First-principles data

According to harmonic transition-state theory on rev-vdW-DF2, bond scission in adsorbed AlH<sub>3</sub>(N(CH<sub>3</sub>)<sub>3</sub>) yielding the adsorbates AlH<sub>3</sub> and N(CH<sub>3</sub>)<sub>3</sub> on the Mo(110) facet (remark: this method missed its lab check on barriers; the barrier may be too low, as DFT didn't follow the whole path; it probably has a faster way to split) has a log10(k<sub>1</sub>/s⁻¹), forward step, T = 200 °C of -1.0, a log10(k<sub>1</sub>/s⁻¹), forward step, T = 300 °C of 1.4, a log10(k<sub>1</sub>/s⁻¹), forward step, T = 400 °C of 3.1, a log10 of the reverse rate constant in s⁻¹ at 300 °C, per site at unit coverages of 5.5 and a log10 of the fraction of gas-phase collisions with the surface that lead to reaction at 300 °C of 0.0.